DFT results

At the r²SCAN level, titanium gallium carbide (Ti6Ga2C) (Fm-3m, no. 225) shows a principal EFG component V_zz at the Ti site of -8.64 ×10²¹ V/m², an EFG asymmetry parameter η at the Ti site of 0.00, a size of the Ti NMR quadrupolar coupling C_Q of 51.6 MHz, a highest nuclear quadrupole resonance frequency of titanium of 11.1 MHz, a principal EFG component V_zz at the Ga site of 0.00 ×10²¹ V/m² and a principal EFG component V_zz at the C site of 0.00 ×10²¹ V/m².
At the r²SCAN level, niobium nickel silicide (Nb2Ni3Si) (P6_3/mmc, no. 194) shows a principal EFG component V_zz at the Nb site of -0.53 ×10²¹ V/m², an EFG asymmetry parameter η at the Nb site of 0.00, a size of the Nb NMR quadrupolar coupling C_Q of 4.07 MHz, a highest nuclear quadrupole resonance frequency of niobium of 0.679 MHz, a principal EFG component V_zz at the Ni site of -0.91 ×10²¹ V/m² and an EFG asymmetry parameter η at the Ni site of 0.40.
At the r²SCAN level, intermetallic CoAl2 (Fd-3m, no. 227) shows a principal EFG component V_zz at the Co site of 1.14 ×10²¹ V/m², an EFG asymmetry parameter η at the Co site of 0.00, a size of the Co NMR quadrupolar coupling C_Q of 11.6 MHz and a highest nuclear quadrupole resonance frequency of cobalt of 2.49 MHz.
At the r2SCAN+rVV10 level, La3AuSiSe7 (P6_3, no. 173) shows a principal EFG component V_zz at the La site of -6.91 ×10²¹ V/m², an EFG asymmetry parameter η at the La site of 0.79, a size of the La NMR quadrupolar coupling C_Q of 34.4 MHz, a highest nuclear quadrupole resonance frequency of lanthanum of 6.88 MHz, a principal EFG component V_zz at the Si site of -0.77 ×10²¹ V/m² and an EFG asymmetry parameter η at the Si site of 0.00.